Simulation summary

According to rev-vdW-DF2, the band of the O-H stretch of OH bonded to Si (one mode per cell) at the reacting site before the step O-SiMe3* + SiCl4 → O-SiCl3* + SiMe3Cl (earlier: SiMe3(NMe2) binds at O-H and loses NMe2 as HNMe2) on α-cristobalite SiO2(101) surface with 4.9 single silanol groups per nm² (1.6 nm² cell) has a mean length of the stretching bonds of 0.974 Å.